Simulation summary

## amorphous C:H (46 at.% H, ρ = 1.783 g/cm³)
r2SCAN+rVV10 results
remark: a learned potential made the glass
phonon heat capacity C$_v$(100 K) in the harmonic approximation: 0.252 J/g·K
phonon heat capacity C$_v$(150 K) in the harmonic approximation: 0.444 J/g·K
phonon heat capacity C$_v$(200 K) in the harmonic approximation: 0.639 J/g·K
phonon heat capacity C$_v$(250 K) in the harmonic approximation: 0.838 J/g·K
phonon heat capacity C$_v$(300 K) in the harmonic approximation: 1.04 J/g·K
phonon heat capacity C$_v$(400 K) in the harmonic approximation: 1.42 J/g·K

## amorphous Si77H23 at 2.113 g/cm³
r2SCAN+rVV10 results
remark: a learned potential made the glass
minimum thermal conductivity κ$_{min}$ at 300 K from the Cahill model: 1.0 W/(m·K)
high-temperature minimum thermal conductivity (Cahill model): 1.2 W/(m·K)
longitudinal speed of sound: 6.95 km s⁻¹
transverse sound velocity: 4.00 km s⁻¹